| formula | symmetry | system | theory | result |
|---|---|---|---|---|
| InAl3As4 (indium aluminum arsenide) | P-43m | boron substitutional on aluminum, an ordered alloy | r2SCAN | QTAIM charge of the B atom with the defect in the 0 charge state 0.27 e |
| AlN (000-1) surface, 2×2, Al adatoms, otherwise adsorbate-free | - | neutral B atom on Al's site, 1.00 nm² cell | r2SCAN+rVV10 | Bader charge of the B atom (in an adatom's place) 2.14 e; QTAIM charge of the B atom in the second atomic layer 2.15 e; net Bader charge on the B atom, fourth atomic layer 2.19 e; Bader charge of B in the fifth subsurface layer 2.18 e |